Computed values

1. gas-phase reaction Al(NiPr2)3 → AlH(NiPr2)2 + iPrN=CMe2: transition-state theory on PBE0-D3(BJ) (remark: not checked against measurements) log10 of the high-pressure rate constant in s⁻¹ (200 °C) -2.4, log10 of the high-pressure rate constant in s⁻¹ (300 °C) 0.2, log10 of the high-pressure rate constant in s⁻¹ (400 °C) 2.1
2. elementary step H2* + O* → OH* + H* on Mo3Si(110) with Si termination: harmonic transition-state theory on r²SCAN+rVV10//rev-vdW-DF2 (remark: the same calculation in rev-vdW-DF2 missed its lab check on barriers) log10 of the forward rate constant in s⁻¹ (200 °C, per site at unit coverages) 7.8, log10 of the forward rate constant in s⁻¹ (300 °C, per site at unit coverages) 8.6, log10 of the forward rate constant in s⁻¹ (400 °C, per site at unit coverages) 9.2, log10 of the backward rate constant in s⁻¹ (300 °C, per site at unit coverages) 9.2
3. alpha-quartz SiO2 [P3221, #154], F_{O} center, ground-state configuration in each charge state: DFT-r2SCAN (remark: not checked against measurements) lowest principal value of the elastic dipole (positive if it expands the crystal) (charge -1, Fermi level at the valence band top) -3.4 eV, middle principal value of the elastic dipole (positive if it expands the crystal) (charge -1, Fermi level at the valence band top) -0.5 eV, highest principal value of the elastic dipole (positive if it expands the crystal) (charge -1, Fermi level at the valence band top) 4.0 eV
4. 4H-SiC, O_{C}–V_{C} pair, 4H polytype, charge +1, spin 1/2, on the hexagonal site of C and the quasi-cubic site of C, about Cs symmetry, nucleus: Si with 4 C at 1.88 to 1.90 Å, 3.06 Å from the atom with the most spin, mean of 2 alike: DFT-HSE06 (remark: the isotropic part lacks core polarization) principal ²⁹Si hyperfine value (smallest in size) -17.6 MHz, principal ²⁹Si hyperfine value (middle in size) -18.2 MHz, principal ²⁹Si hyperfine value (largest in size) -25.3 MHz
5. titanium carbide TiC [Fm-3m, #225], vacancy-mediated Ag diffusion, on the C sublattice, in a pair with one C vacancy: PBEsol on r²SCAN geometries (remark: not checked against measurements; activation energies built on it missed their lab check) migration barrier (in all three dimensions) 2.98 eV, top of the highest hop in which the guest moves (above the lowest guest-vacancy pair) 1.66 eV
6. amorphous Al2O3 with 7.2 OH per nm², reaction O-H* + AlMe2(OiPr) → O-AlMe2* + iPrOH (AlMe2(OiPr) = isopropoxodimethylaluminium) at a full inhibitor layer of aniline (bound by aniline + OH* → C6H6N* + H2O; 4.5 per nm²), 1.11 nm² cell, gas at 10 Pa: transition-state theory on ωB97M-V//r²SCAN+rVV10 (remark: not checked against measurements; a higher saddle may lie on the way; one patch of a glass that a learned potential made; the slab has a lower form; with estimated vibrations) log10 of the rate constant of the reaction from the adsorbed state in s⁻¹ (250 °C) -13.2
7. AlMeCl2 adsorbed on hydroxylated monoclinic HfO2(-111), with 2.3 terminal OH and 2.3 bridging OH per nm², molecular adsorption, coverage 0.76 nm⁻²: r²SCAN+rVV10 (remark: not checked against measurements; counts from the monomer, though the vapour can be largely dimers; a bond of the surface opens) adsorption energy (negative if bound) -3.22 eV
8. (Mg, Nb) co-doped layered hexagonal GaN with 25% Mg and 12.5% Nb on the cation sites, layers held flat, cell and ions relaxed to zero stress, single Ga30Mg12Nb6N48 SQS cell: HSE06 on r²SCAN+rVV10 geometries (remark: not checked against measurements) energy relative to the wurtzite phase 215.5 meV per formula unit
9. the reaction Ru(EtCp)(dmpd)* → Ru(cyclo[C(CHCH3)CHCHCHCH])(dmpd)* + H* on Ru(0001) precovered with 0.6 dmpd per nm², 1.59 nm² cell, dmpd: 2,4-dimethylpentadienyl: optB88-vdW//rev-vdW-DF2 (remark: the same calculation in rev-vdW-DF2 missed its lab check on clean surfaces' barriers; any barrier to entering the layer is left out) energy of the transition state relative to the gas-phase reactant -0.85 eV
10. gaseous RuF(OH)⁺, quartet, cation of: fluoro(hydroxo)ruthenium: ωB97X-D3(BJ) (remark: a ground state's spin is unsure) Ru-F distance 1.788 Å, Ru-O distance 1.776 Å, F-Ru-O angle 125 degrees
11. m-Hf0.5Zr0.5O2 (100) slab in vacuum (P21/c, 6 cation layers), clean slab, biaxial strain ε = +1.5%, Hf planes alternating with Zr planes: r²SCAN+rVV10 (remark: not checked against measurements) in-plane stress along the cell's 5.29 Å edge (of the equally strained bulk crystal, positive if tensile) 6.59 GPa, in-plane stress perpendicular to the cell's 5.29 Å edge (of the equally strained bulk crystal, positive if tensile) 5.11 GPa, in-plane shear stress magnitude along the cell's 5.29 Å edge (of the equally strained bulk crystal) 0.01 GPa, surface stress along the cell's 5.29 Å edge (positive if tensile) -0.07 N/m, surface stress perpendicular to the cell's 5.29 Å edge (positive if tensile) -0.34 N/m, magnitude of the shear surface stress along the cell's 5.29 Å edge 0.00 N/m
12. C [Fd-3m], in compression along [100], other stresses relaxed: DFT-r2SCAN strain energy (at 12% compressive strain) 295.0 meV/atom, strain energy (at 14% compressive strain) 404.4 meV/atom, strain energy (at 16% compressive strain) 530.9 meV/atom, strain energy (at 18% compressive strain) 673.0 meV/atom, strain energy (at 20% compressive strain) 829.1 meV/atom, strain energy (at 22% compressive strain) 997.6 meV/atom
13. single gas-phase pair of neutral Co atoms, collision: head-on, energy: CM frame, electronic state: lowest found: scalar-relativistic MP2 (remark: not checked against measurements) distance of closest approach (at 100 eV) 0.910 Å, distance of closest approach (at 300 eV) 0.712 Å, distance of closest approach (at 1000 eV) 0.520 Å, distance of closest approach (at 3000 eV) 0.3695 Å
14. pseudomorphic Ir on monolayer WSe2, 1 monolayer: r²SCAN+rVV10 work function 4.62 eV, shortest distance from the first layer to substrate Se 2.29 Å, Bader charge per atom of the first layer -0.08 e, magnitude of the top layer's Hirshfeld spin moment per atom 0.81 μB, top layer's d-band centre relative to the Fermi level -1.15 eV
15. gaseous BrNO, name: nitrosyl bromide: binary-encounter-Bethe (BEB) theory on Hartree-Fock orbitals with an ωB97M-V threshold (remark: not checked against measurements) total electron-impact ionization cross section at 12 eV 0.326 Å², total electron-impact ionization cross section at 15 eV 1.38 Å², total electron-impact ionization cross section at 20 eV 2.76 Å², total electron-impact ionization cross section at 30 eV 4.73 Å², total electron-impact ionization cross section at 50 eV 6.39 Å², total electron-impact ionization cross section at 70 eV 6.76 Å²
16. gas-phase reaction MoOCl4 + Si(OH)(CH3)(OSiH3)2 → MoO(OSi(CH3)(OSiH3)2)Cl3 + HCl, second reactant: a molecular model of a silanol beside a methyl; surface modeled: a low-k organosilicate: PBE0-D3(BJ)//ωB97X-D3(BJ) (remark: not checked against measurements) activation enthalpy at 298 K (from separated reactants, singlet path) -7.1 kJ/mol
17. bare W(110), reaction Hf(MeCp)2Me(OMe) → Hf(MeCp)2(OMe)* + Me* (Hf(MeCp)2Me(OMe) = methoxo(methyl)bis(methylcyclopentadienyl)hafnium) at a full inhibitor layer of butylphosphonic acid (bound by BuPO3H2 → PC4H10O3* + ½ H2; 5.4 per nm²), less one molecule per cell,, 1.48 nm² cell: optB88-vdW//r²SCAN+rVV10 (remark: not checked against measurements; from a constrained structure, not a true saddle; the inhibitors move aside, over an unknown barrier; the reference layer relaxed to a lower form) transition-state energy (relative to the separated reactants) 5.79 eV, activation barrier (from the adsorbed state) 6.66 eV, shift of the transition-state energy by the inhibitor (inhibited less uninhibited surface, each at its best site) 8.21 eV
18. reaction Co(tmeda)Cl2* + SiI3* → Co(tmeda)Cl* + SiClI3* on Co/Si-terminated CoSi(100), tmeda: tetramethylethylenediamine: optB88-vdW//rev-vdW-DF2 (remark: the same calculation in rev-vdW-DF2 missed its lab check; close to its periodic image, so may depend on the cell's size; the barrier may be too low, as DFT didn't follow the whole path; the barrier may be far too high, as the path may not begin at the reactant's lowest pose) activation barrier from the separately adsorbed reactants 1.68 eV
19. B2 ScCu [Pm-3m, #221]: r²SCAN + Boltzmann transport with electron-phonon scattering (remark: this method missed its lab check) phonon-limited resistivity at 295 K 22.6 μΩ cm, electron mean free path at 295 K, as ρλ over the phonon-limited resistivity 4.12 nm
20. gas-phase formation of the bare V⁺ ion via e⁻ + V(NH2) → V⁺ + NH2 + 2e⁻: r²SCAN-D4//ωB97X-D3(BJ) (remark: not checked against measurements) thermochemical threshold energy at 0 K 10.33 eV
21. the gas-phase dissociative electron attachment e⁻ + Si(nBu)Cl2 → Si(nBu)Cl + Cl⁻: CCSD(T)//ωB97X-D3(BJ) (remark: not checked against measurements) thermochemical threshold energy at 0 K -0.21 eV
22. wurtzite ZnO containing 66.7 at.% magnesium relative to total cations, (0001) film under +2% biaxial strain, one quasirandom Mg32Zn16O48 supercell, lowest of the unconstrained polarization-reversal paths found, 48 f.u. reversed: DFT (LDA) (remark: not checked against measurements; its saddle is one of uniform reversal) switching barrier 29.9 meV per formula unit
23. In-Ga-Zn oxide (amorphous, 1:2:1 metal atomic ratio), O vacancy (charge +1; the missing O was bonded to 2 Ga and 1 Zn; nearest metals Ga at 1.7 Å, Zn at 2.0 Å, Ga at 2.6 Å, Zn at 3.4 Å and Ga at 3.5 Å): DFT-HSE06 (remark: not checked against measurements; a learned potential made the glass) energy relative to the mean of the two neighbouring charge states (positive if this form is never stable) 0.38 eV
24. NiCl2* + SiCl3* -> NiCl* + SiCl4* on Si-terminated NiSi2 (111): RPBE//rev-vdW-DF2 (remark: a lower minimum lies just before the saddle; only an estimate, as no saddle converged; further bonds break past the saddle) activation barrier from the separately adsorbed reactants 0.82 eV
25. bare TiN(100), (1-ethyl-1,4-cyclohexadiene)(ethylbenzene)ruthenium adsorbed on a full inhibitor layer of 3-hexyne (bound by hexyne → C6H9* + ½ H2; 2.8 per nm²), 1.78 nm² cell, gas at 10 Pa: transition-state theory on rev-vdW-DF2//r²SCAN+rVV10 (remark: not checked against measurements; with estimated vibrations) log10 of the equilibrium fractional coverage by the intact molecule, ignoring reactions (250 °C) -9.1
26. isolated neutral O–Na atom pair, state: lowest found, energy reference: free atoms: scalar-relativistic CCSD(T) (remark: not checked against measurements; less sure, as one determinant describes the pair poorly) interaction energy (1.1 Å apart) 14.69 eV
27. fragmentation of gaseous GaClBr⁺ to GaBr⁺ and a neutral Cl atom: ωB97M-V//ωB97X-D3(BJ) (remark: not checked against measurements) dissociation energy at 0 K 3.66 eV
28. In-Ga-Zn oxide (amorphous, 1:1:2 metal atomic ratio), O atom (bonded to 2 Ga and 1 Zn; 2.68 Å from the defect) at interstitial H (charge -1; as H on metal; nearest metals Ga at 1.6 Å, Zn at 2.1 Å, Ga at 2.6 Å, Zn at 2.7 Å and Ga at 3.1 Å): HSE06 on r²SCAN geometries (remark: such values missed their lab check; a learned potential made the glass; usually not the lowest form at this charge) quadrupole coupling C_Q of ¹⁷O 5.14 MHz
29. dissociative electron attachment to gas-phase CCl2Br2 yielding CClBr2⁻ + Cl: PBE0-D3(BJ)//ωB97X-D3(BJ) (remark: not checked against measurements) thermochemical threshold energy at 0 K 0.73 eV
30. gas-phase dissociative ionization e⁻ + Hacac → acac + H⁺ + 2 e⁻, parent molecule: acetylacetone (enol), acac: the neutral radical of the acetylacetonato ligand: r²SCAN-D4//ωB97X-D3(BJ) thermochemical threshold energy at 0 K 17.58 eV
31. rupture of the Si–N linkage upon HF2⁻ attack on Si(NH2)(OH)2–N(SiH3)2 (a molecular model of silicon nitride) in aqueous media, 3 added explicit waters, c(etchant) = 1 mol/L, along the associative path: ωB97M-V/C-PCM//B3LYP-D4 (remark: this method missed its lab check; the change with temperature is unreliable; probably overstates the barrier, as another protonated group would leave first; ωB97M-V's Si-N barriers are far below those from measured etch rates) log10 of the Eyring rate per bond in s⁻¹ (80 °C, 1 mol/L of etchant) 3.5
32. wurtzite ZnO [P63mc, #186], P_{i} center: DFT-HSE06 (remark: a lower state may be missing; a less sure level; may be too deep; the host's gap may be too narrow; the guest may have taken a host atom's site; this method missed its lab check) transition level above valence band (+4/+1) 2.28 eV, transition level below conduction band (+4/+1) 0.26 eV